When Li5NBr2 (Immm, orthorhombic) (+3% (001) biaxial strain, out-of-plane dimension fixed) is calculated with PBEsol, the strain energy Es is 6.388 meV atom⁻¹ and the mean in-plane stress σ∥ (positive = tensile) is 2.099 GPa.
When BiCdP (C2, monoclinic) is calculated with HSE06 (remark: doubtful: it includes the strain energy of another functional's geometry), the ΔHf is 0.02 eV atom⁻¹.
When CdHgSTe (R3m, rhombohedral) (-1% (0001) biaxial strain) is calculated with PET-OMat-S (machine-learned potential), the average volume per atom is 31.2 Å³ per atom.
We ran LDA on CoNiCu (P3m1) (at 4 GPa) and found that its DOS near EF (about ±0.2 eV) is 1.008 states/eV per atom, its average band velocity magnitude at EF is 3.081 10⁵ m/s, its spin polarisation near the Fermi level is -62.73 %, its maximum site-projected spin moment is 1.450 Bohr magnetons, its magnetocrystalline anisotropy energy (positive for an easy axis) is 0.042 meV atom⁻¹ and its volumetric magnetocrystalline anisotropy Kmc (positive for easy axis, negative for easy plane) is 0.658 MJ/m³.
When VTiHf2O8 (Pmm2, orthorhombic) (-0.8% strain applied along the [010] axis) is calculated with r2SCAN, the DOS near EF (about ±0.4 eV) is 0.135 states/eV per atom, the spin polarisation near the Fermi level is 99.11 %, the maximum site-projected spin moment is 1.033 Bohr magnetons, the strain energy Es is 0.741 meV atom⁻¹ and the uniaxial tensile stress (negative in compression) is -2.310 GPa.
We ran revTPSS on AlIn4P3As2 (Imm2, orthorhombic) (remark: doubtful: it includes the strain energy of another functional's geometry) and found that its ΔHf is -0.23 eV atom⁻¹.
We ran rMS-RPBEl on Mg2PbSe2Te (P3m1, trigonal) and found that its theoretical Eg is 0.90 eV.
When SnSSe (Cmc21) is calculated with HSE06+D3, the ΔE relative to the Pmn21 configuration is 10.22 meV atom⁻¹.
When Ga4ScY3O12 (Pm, monoclinic) is calculated with PBEsol, the harmonic mean of the directional hole effective masses is 1.194 m₀, the GH is 85.41 GPa, the Young's modulus (Voigt–Reuss–Hill average) is 223.4 GPa, the νH is 0.308 and the isotropic aggregate VP is 7.116 km s⁻¹.
In experiments on SiO2 (P3221), the density is 2.65 g/cm³ (α-quartz (low quartz)) and a = 4.913 Å (low quartz (α-quartz)). We ran r2SCAN on alpha-quartz silica (P3221, trigonal) and found that its mass density is 2.637 g cm⁻³, its mean distance to the closest neighbouring atom is 1.612 Å, its a-axis lattice constant is 4.920 Å, its c-axis lattice parameter is 5.415 Å and its minimum nearest-neighbour distance for Si is 1.612 Å.
When Al3InAs2P2 (P3m1, trigonal) (uniaxial [11-20] strain of -1.5%, laterally clamped) is calculated with PBEsol, the harmonic mean of the directional hole effective masses is 0.309 m₀, the strain energy Es is 2.219 meV atom⁻¹ and the uniaxial tensile stress (negative in compression) is -1.995 GPa.
We ran HSE06 on Cs2Rb2KCuSb2 (R-3m) and found that its a-axis lattice constant is 6.321 Å, its c-axis lattice parameter is 28.98 Å, its mass density is 3.889 g cm⁻³ and its mean distance to the closest neighbouring atom is 3.293 Å.
When Cd2Sn4S3Te3 (P2/m, monoclinic) (using the Sn4Ge2S3Te3 cell parameters) is calculated with B3PW91 (remark: doubtful), the theoretical Eg is 0.41 eV.
We ran PET-OMat-S (machine-learned potential) on Ni2YSb (P63/mmc, hexagonal) and found that its ΔHf is -0.59 eV atom⁻¹.
We ran r2SCAN on Pt6SiSb (P4/mmm, tetragonal) and found that its ΔHf is -0.20 eV atom⁻¹.
We ran LDA on LiSrSb (P63/mmc, hexagonal) and found that its Debye temperature ΘD from the average sound velocity is 291.3 K.
We ran MS-B86bl on GaMnCu2 (Fm-3m, cubic) (parallel magnetic moments) (remark: doubtful) and found that its average volume per atom is 12.9 Å³ per atom.
We ran r2SCAN on SnHf2O (Cc, monoclinic) and found that its Debye temperature ΘD from the average sound velocity is 268.1 K.
When C7H10NO5P (P-1, triclinic) (external pressure of 2 GPa) is calculated with r²SCAN+D3(BJ), the theoretical minimum direct energy gap is 3.714 eV.
When Al4PtCo3 (Im-3m, cubic) is calculated with PBEsol+DMFT, the largest local d moment surviving at long times in the paramagnet is 0.351 Bohr magnetons, the largest unscreened (instantaneous) d-shell local moment is 1.354 Bohr magnetons and the QP mass enhancement is 1.671.
In the lab, WOF4 (C2/m) shows a formation enthalpy of -2.43 eV/atom (298 K). We ran BEEF-vdW on tungsten oxytetrafluoride (C2/c, monoclinic) and found that its ΔHf is -2.63 eV atom⁻¹.
When RhBa3C3N3 (P63/m, hexagonal) (uniaxial [11-20] strain of +1.6%, laterally clamped) is calculated with r2SCAN, the harmonic mean of the directional hole effective masses is 1.497 m₀, the strain energy Es is 1.263 meV atom⁻¹ and the uniaxial tensile stress (negative in compression) is 1.416 GPa.
We ran MACE-MPA-0 (machine-learned potential) on MnAu2Al (Pmmm) (remark: doubtful: it relaxed to a cell whose proportions differ from the given one's by over 8%) and found that its GH is 31.25 GPa, its Young's modulus (Voigt–Reuss–Hill average) is 86.53 GPa, its max. Γ phonon freq. (computed cell) is 212.0 1/cm, its νH is 0.385, its isotropic aggregate VP is 3.721 km s⁻¹ and its S-wave velocity of the polycrystalline material is 1.611 km s⁻¹.
We ran HSE06 on In3Cu2Ti3 (P-62m, hexagonal) (+0.8% (0001) biaxial strain) (remark: doubtful) and found that its average volume per atom is 17.5 Å³ per atom.